{"formula": "Ta2W3Ge2Si8", "sg": "I4/mmm", "case": "(110) surface", "xc": "r2SCAN+rVV10", "specific surface energy [J/m^2]": 2.52}